DFT results

We ran AM05 on Ca2 Ni1 Pt3 Si4 [P-4m2, tetragonal] and found that its electronic DOS in a window of about ±0.4 eV centered on the Fermi energy is 0.475 states/eV per atom. When the point defect V_Se× (next to 3 Mo) in Mo3 Nb1 S4 Se4 [P-6m2, hexagonal] (36-atom supercell) is calculated with r²SCAN+D3(BJ), the electronic DOS in a window of about ±0.4 eV centered on the Fermi energy is 0.266 states/eV per atom. When Ca1 Ga11 Pd1 [P-1, triclinic] is calculated with WC, the electronic DOS in a window of about ±0.4 eV centered on the Fermi energy is 0.357 states/eV per atom. When the point defect Li_i× in F6 Hg1 Li1 Rb1 [P312, trigonal] (27-atom supercell) is calculated with r²SCAN+SOC, the electronic DOS in a window of about ±0.4 eV centered on the Fermi energy is 0.423 states/eV per atom. We ran r2SCAN on the point defect H_i× in Mn2 Pt1 Ti1 [P4/mmm, tetragonal] (32-atom supercell) and found that its electronic DOS in a window of about ±0.4 eV centered on the Fermi energy is 0.849 states/eV per atom, its degree of spin polarisation around EF is 4.77 %, its M_tot per cell is 2.042 Bohr magnetons and its largest on-site spin moment is 3.797 Bohr magnetons. We ran PBEsol on the point defect Hf_Zr in γ-ZrH (doped with 6.25% hafnium) and found that its electronic DOS in a window of about ±0.4 eV centered on the Fermi energy is 0.548 states/eV per atom. We ran r2SCAN on a neutral Co vacancy in SrCo2Ga2 [I4/mmm] (25-atom cell) and found that its electronic DOS in a window of about ±0.4 eV centered on the Fermi energy is 0.682 states/eV per atom. We ran HSE06 on Au1 Pt4 [C2/m, monoclinic] and found that its electronic DOS in a window of about ±0.4 eV centered on the Fermi energy is 0.916 states/eV per atom.